First-principles data

Crystal	Space group	Case	Functional	Remark	Result
Ti5Mo	P-3m1, no. 164	-	LDA	-	heat of formation -0.01 eV atom⁻¹
MnFeCo3PtNi2	P2/m, no. 10	+3.6% biaxial strain in the (001) plane, other dimensions held	HSE12	-	net spin moment 1.93 μB/atom
Cu4Al3	C2/m, no. 12	-	EAM (force field)	-	lowest optical phonon frequency at Γ (imaginary shown as negative) 108.8 cm-1
SrAg2GeS2Se2	P1	-	GGA-PBEsol	-	atomic volume 23.2 A^3/atom
C8H8I4	P21/c, no. 14	-	HSE06+D3	-	d_avg (I site to first-shell neighbours) 2.092 angstrom
Pb2SnSi3C6	P1, no. 1	-	HSEsol	-	density of states N(E) averaged over approximately E_F ± 0.4 eV 0.035 states/eV per atom
MgSc4Al5	P4/mmm, no. 123	-	r²SCAN	-	cell parameter a 3.190 angstrom; lattice parameter c 18.79 angstrom; crystal density 2.944 g/cm³; mean nearest-neighbour (NN) spacing 2.928 angstrom; minimum first-shell distance around Mg 2.882 angstrom; longest center-to-vertex distance in the Mg coordination polyhedron 3.190 angstrom
Au2HgSiS3Se	Cm, no. 8	-	MACE-MPA-0 (machine-learned potential)	doubtful: it relaxed to a cell whose proportions differ from the given one's by over 8%	K_0 21 GPa
CdHgSe2	R-3m	-	HSE06	-	density of states N(E) averaged over approximately E_F ± 0.4 eV 0.313 states/eV per atom
A15 V3Pd	Pm-3n, no. 223	+1.2% shear strain between [110] and [001]	GGA-PBEsol	-	density of states N(E) averaged over approximately E_F ± 0.2 eV 1.606 states/eV per atom; strain energy per atom 0.382 meV/atom; shear stress σ_s 0.795 GPa
Rb2NaNbO4	I-42m, no. 121	-	r²SCAN	-	heat of formation -2.33 eV atom⁻¹
SnH3Br	Cmc21	-	MACE-MPA-0+D3(BJ) (machine-learned potential)	doubtful: it relaxed to a cell whose proportions differ from the given one's by over 8%; without LO-TO splitting	highest Γ-point phonon frequency 1985 cm-1
CoPtNi2Si5	Imm2, no. 44	+3% biaxial strain in the (001) plane	PET-OMat-S (machine-learned potential)	-	strain energy per atom 8.319 meV/atom; mean in-plane stress σ_∥ (positive = tensile) 3.300 GPa
Ag5Li3	P4/mmm, no. 123	at 6 GPa	r²SCAN	-	density of states N(E) averaged over approximately E_F ± 0.2 eV 0.314 states/eV per atom
GeTiO3	Amm2, no. 38	-	GGA-PBEsol	-	atomic volume 12.0 A^3/atom
MgSnF6	Fm-3m, no. 225	-	r²SCAN	-	atomic volume 15.2 A^3/atom